CsLiS [R-3m] by PET-OMAD-S (machine-learned potential) (remark: without LO-TO splitting) => highest optical phonon frequency at Γ 446 cm-1
sodium strontium arsenide (Na4SrAs2) [R-3m] by DFT (PBEsol) (remark: without LO-TO splitting) => highest optical phonon frequency at Γ 225 cm-1
Ca2MgAsSb [Cmc21], pressurized to 4 GPa by DFT (PBEsol) (remark: without LO-TO splitting) => highest optical phonon frequency at Γ 311 cm-1
Rh-Sn compound RhSn2 [I4/mcm], (110) plane strained biaxially by +1% by DFT (PBEsol) (remark: without LO-TO splitting) => highest optical phonon frequency at Γ 224 cm-1
TiPt2Ga [P63/mmc] by DFT (PBEsol) (remark: without LO-TO splitting) => highest optical phonon frequency at Γ 246 cm-1
GaAlS2 [Pnma] by DFT (r2SCAN) (remark: without LO-TO splitting) => highest optical phonon frequency at Γ 515 cm-1
Ti2Zr4N3 [Cm] by PET-OMAD-S (machine-learned potential) (remark: without LO-TO splitting) => highest optical phonon frequency at Γ 560 cm-1
strontium lead tin oxide (Sr2PbSnO6) [P21/c], pressurized to 4 GPa by DFT (PBEsol) (remark: without LO-TO splitting) => highest optical phonon frequency at Γ 671 cm-1
MgCd2ZnO4 [P3m1] by DFT (r2SCAN) (remark: without LO-TO splitting) => highest optical phonon frequency at Γ 595 cm-1
Mn-Os-Al compound MnOsAl [P4/nmm] by DFT (PBEsol) (remark: without LO-TO splitting) => highest optical phonon frequency at Γ 384 cm-1
strontium tin nitride (SrSnN) [P4/nmm] by hybrid DFT (HSE06) (remark: without LO-TO splitting) => highest optical phonon frequency at Γ 657 cm-1
barium manganese tungsten oxide (BaMnWO6) [P312], ε = +2% along [11-20], all other strain components zero by hybrid DFT (HSE06) (remark: without LO-TO splitting) => highest optical phonon frequency at Γ 810 cm-1
H5NCl2 [Imm2], at 8 GPa by r²SCAN+D3(BJ) (remark: without LO-TO splitting) => highest optical phonon frequency at Γ 3300 cm-1
RuAgZn2 [P4/mmm], on the lattice of RuCuZn2 by DFT (r2SCAN) (remark: without LO-TO splitting) => highest optical phonon frequency at Γ 287 cm-1
mercury zinc tin antimonide (HgZnSn2Sb4) [I-4] by DFT (PBEsol) (remark: without LO-TO splitting) => highest optical phonon frequency at Γ 188 cm-1
Hf-Ru-Rh compound Hf2RuRh [Fm-3m] by DFT (r2SCAN) (remark: without LO-TO splitting) => highest optical phonon frequency at Γ 168 cm-1